Computed values

With r²SCAN+rVV10, we obtain for TiH2Te2 (C2/m) a mean Bader charge (Ti) of 1.49 e, a mean Bader charge (H) of -0.01 e and a mean Bader charge (Te) of -0.74 e.

Calculations on Yb3Ni13B2 (P6/mmm) with r2SCAN yield a mean Bader charge (Yb) of 1.47 e, a mean Bader charge (Ni) of -0.29 e and a mean Bader charge (B) of -0.30 e.

With r²SCAN+rVV10, we obtain for Tl2Mn2InSe6 (C2/m) a mean Bader charge (Tl) of 0.57 e, a mean Bader charge (Mn) of 1.19 e, a mean Bader charge (In) of 1.22 e and a mean Bader charge (Se) of -0.79 e.

Calculations on ScVO4 (P2/c) with r2SCAN yield a mean Bader charge (Sc) of 2.15 e, a mean Bader charge (V) of 2.35 e and a mean Bader charge (O) of -1.13 e.